According to PBEsol, Mn solute substituting for Nb at the 71° mixed dislocation with Burgers vector 1/2⟨111⟩ in Nb [Im3̄m, cubic] (b = 1/2⟨111⟩, ξ ∥ ⟨111⟩, (110) glide plane, defect repeated periodically every 8.5 Å along the line) has a nearest-neighbor distance of Mn at the dislocation core of 2.39 Å, a Loewdin partial charge of the manganese atom at the dislocation core of 0.33 e, a lowest-energy site to core center distance of 1.5 Å and a percentage excess in Voronoi volume at its preferred site in the pristine core of -4.1 %.
According to r2SCAN, In-site Mn at the 30° P-core Shockley partial in InP [F4̄3m, cubic] (Burgers vector 1/6⟨112⟩, line along ⟨110⟩, glide plane (111), core structure: glide set, with its core atoms paired along the line, one defect per 16.7 Å of line) has a nearest-neighbor distance of Mn at the dislocation core, charge state -1 of 2.46 Å, a net atomic charge of Mn at the dislocation core from Löwdin population analysis, charge state -1 of 1.10 e, a m_Hirshfeld(Mn) at the dislocation core, q = -1 of 4.43 μB, a lowest-energy site to core center distance (q = -1) of 1.9 Å and a Voronoi excess volume, before segregation, of its most favourable core site at charge -1 of 9.8 %.
At the r2SCAN level, an extra Mn atom in fluorosilicate glass (SiOF) with 7% F (charge +2, mean over cells' lowest sites) (remark: this method missed its lab check; the glass is a bond-switching model) shows a distance from Mn to its nearest neighbor of 2.13 Å.